DFT results

Compound	Symmetry	System	Method	E_f [eV]
trigonal HfZrO	P3m1	neutral Zr-on-Hf antisite (ZrHf), 27-atom cell, from the pure elements	DFT-r2SCAN	-0.02